Simulation summary

At the DFT-r2SCAN level, hexagonal perovskite Ba3MgSb2O9 shows an energy above hull of 0.0 meV/atom, a cohesive energy of 5.10 eV/atom, a density of 6.36 g/cm³ and a formation energy with spin-orbit coupling of -2.528 eV/atom. In experiments on WS2 (P63/mmc), the cohesive energy is 5.78 eV per atom, the density is 7.7325 g/cm³ (molybdenite, 299 K, X-ray diffraction) and the formation enthalpy is -259.4 kJ/mol (C7, 298.15 K). At the r2SCAN+rVV10 level, 2H-tungsten disulfide (P6_3/mmc, no. 194) shows an energy above hull of 6 meV/atom, a cohesive energy of 5.76 eV/atom, a density of 7.48 g/cm³ and a formation energy with spin-orbit coupling of -0.886 eV/atom.